Calculated properties

Within ωB97M-V//ωB97X-D3(BJ), gaseous TiI2 (name: titanium diiodide) (remark: not checked against measurements; probably a little low, as the bonds to iodine come out too short) is found to have a vertical electron affinity of 1.46 eV. Within B2GP-PLYP-D3(BJ)//ωB97X-D3(BJ), gaseous Zr(SH) (name: (sulfanyl)zirconium) (remark: not checked against measurements; a ground state's spin is unsure; spin-contaminated; the neutral has a lower form) is found to have a vertical electron affinity of 0.99 eV. gaseous MoCp(CO)2 (name: dicarbonyl(cyclopentadienyl)molybdenum) was studied in PBE0-D3(BJ)//ωB97X-D3(BJ) (remark: not checked against measurements), where its vertical electron affinity equals 1.34 eV, its electron affinity (adiabatic) equals 1.58 eV and its vertical photodetachment energy of the anion equals 1.87 eV. Within r2SCAN-D4//ωB97X-D3(BJ), gaseous InClI (name: chloroiodoindium) (remark: not checked against measurements; probably a little low, as the bonds to iodine come out too short) is found to have a vertical electron affinity of 2.54 eV and a vertical photodetachment energy of the anion of 3.41 eV. gaseous SiOCl2 (name: dichlorooxosilicon) was studied in B2GP-PLYP-D3(BJ)//ωB97X-D3(BJ) (remark: not checked against measurements), where its vertical electron affinity equals 0.34 eV, its electron affinity (adiabatic) equals 1.79 eV and its vertical photodetachment energy of the anion equals 3.04 eV. gaseous SeHI (name: hydridoiodoselenium) was studied in PBE0-D3(BJ)//ωB97X-D3(BJ) (remark: not checked against measurements; probably a little low, as the bonds to iodine come out too short), where its vertical electron affinity equals 0.89 eV and its vertical photodetachment energy of the anion equals 2.79 eV. gaseous RuS (name: ruthenium monosulfide) was studied in B2GP-PLYP-D3(BJ)//ωB97X-D3(BJ) (remark: not checked against measurements; spin-contaminated), where its vertical electron affinity equals 1.48 eV, its electron affinity (adiabatic) equals 1.48 eV and its vertical photodetachment energy of the anion equals 1.48 eV. Within CCSD(T)//ωB97X-D3(BJ), gaseous [AlBr3]2 (name: aluminium tribromide dimer) (remark: not checked against measurements) is found to have a vertical electron affinity of 0.20 eV, an AEA with rearrangement upon electron attachment of 1.90 eV and a VDE (rearranged anion) of 4.76 eV. gaseous MoCp(CO)(NO) (name: carbonyl(cyclopentadienyl)(nitrosyl)molybdenum) was studied in ωB97M-V//ωB97X-D3(BJ) (remark: not checked against measurements), where its vertical electron affinity equals 1.13 eV, its electron affinity (adiabatic) equals 1.53 eV and its vertical photodetachment energy of the anion equals 2.01 eV. gaseous SiCl2I2 (name: dichlorodiiodosilane) was studied in PBE0-D3(BJ)//ωB97X-D3(BJ) (remark: not checked against measurements), where its vertical electron affinity equals 0.41 eV, its electron affinity (adiabatic) equals 1.61 eV and its vertical photodetachment energy of the anion equals 2.79 eV. Within B2GP-PLYP-D3(BJ)//ωB97X-D3(BJ), gaseous AsI (name: arsenic monoiodide) (remark: not checked against measurements; probably a little low, as the bonds to iodine come out too short) is found to have a vertical electron affinity of 1.30 eV and a vertical photodetachment energy of the anion of 1.45 eV. Within r2SCAN-D4//ωB97X-D3(BJ), gaseous GaMeI2 (name: diiodo(methyl)gallium) (remark: not checked against measurements; probably a little low, as the bonds to iodine come out too short) is found to have a vertical electron affinity of 0.22 eV and a vertical photodetachment energy of the anion of 2.45 eV. Within CCSD(T)//ωB97X-D3(BJ), gaseous FeH2(CO) (name: carbonyldihydridoiron) (remark: not checked against measurements; a ground state's spin is unsure; spin-contaminated; not a one-electron transition, so may not be a spectrum's first strong band) is found to have a vertical electron affinity of 0.99 eV. gaseous YI2 (name: yttrium diiodide) was studied in r2SCAN-D4//ωB97X-D3(BJ) (remark: not checked against measurements; probably a little low, as the bonds to iodine come out too short), where its vertical electron affinity equals 1.23 eV and its vertical photodetachment energy of the anion equals 1.44 eV. Within B2GP-PLYP-D3(BJ)//ωB97X-D3(BJ), gaseous SiO2 (name: silicon dioxide) (remark: not checked against measurements) is found to have a vertical electron affinity of 1.43 eV, an electron affinity (adiabatic) of 1.99 eV and a vertical photodetachment energy of the anion of 2.71 eV. Within CCSD(T)//ωB97X-D3(BJ), gaseous B(CF3) (name: (trifluoromethyl)boron) (remark: not checked against measurements) is found to have a vertical electron affinity of 0.75 eV, an electron affinity (adiabatic) of 0.96 eV and a vertical photodetachment energy of the anion of 1.15 eV. gaseous V(OMe)2 (name: dimethoxovanadium) was studied in CCSD(T)//ωB97X-D3(BJ) (remark: not checked against measurements; spin-contaminated), where its vertical electron affinity equals 0.25 eV, its electron affinity (adiabatic) equals 0.28 eV and its vertical photodetachment energy of the anion equals 0.30 eV. gaseous MnCp2 (name: bis(cyclopentadienyl)manganese) was studied in ωB97M-V//ωB97X-D3(BJ) (remark: not checked against measurements; a ground state's spin is unsure), where its vertical electron affinity equals 0.13 eV. gaseous CoOBr2 (name: dibromooxocobalt) was studied in ωB97M-V//ωB97X-D3(BJ) (remark: not checked against measurements), where its vertical electron affinity equals 4.12 eV. Within B2GP-PLYP-D3(BJ)//ωB97X-D3(BJ), gaseous RhBr (name: rhodium monobromide) (remark: not checked against measurements) is found to have a vertical electron affinity of 1.60 eV, an electron affinity (adiabatic) of 1.67 eV and a vertical photodetachment energy of the anion of 1.67 eV. Within CCSD(T)//ωB97X-D3(BJ), gaseous CrO2(NH2)2 (name: diamidodioxochromium) (remark: not checked against measurements; a large triples correction; a structure keeps a stray imaginary mode) is found to have a vertical electron affinity of 0.88 eV and an electron affinity (adiabatic) of 1.87 eV. gaseous Pd(O2CH) (name: (formato)palladium) was studied in CCSD(T)//ωB97X-D3(BJ) (remark: not checked against measurements; lacks the spin-orbit correction), where its vertical electron affinity equals 1.07 eV. Within r2SCAN-D4//ωB97X-D3(BJ), gaseous Ir(C2H4)2 (name: bis(ethylene)iridium) (remark: not checked against measurements; includes a large, rough spin-orbit shift) is found to have a vertical electron affinity of 0.76 eV. Within CCSD(T)//ωB97X-D3(BJ), gaseous AsI2 (name: arsenic diiodide) (remark: not checked against measurements; probably a little low, as the bonds to iodine come out too short) is found to have a vertical electron affinity of 1.92 eV.